Calculated properties

Compound; Case; Functional; Remark; Result
the reaction CH3C(CH2)O* → CH3CCH2* + O* on Mo(110); -; RPBE//rev-vdW-DF2; -; activation barrier from the adsorbed reactant 0.71 eV
the reaction CO* → C* + O* on Ru(0001) precovered with 11.8 O per nm²; 1.02 nm² cell; rev-vdW-DF2; this method missed its lab check on clean surfaces' barriers; "activation barrier from the adsorbed reactant 3.91 eV; reverse activation barrier from the separately adsorbed products 1.67 eV; energy of the transition state relative to the gas-phase reactant 2.25 eV; energy of the transition state less that on the clean surface, both relative to the gas 2.25 eV"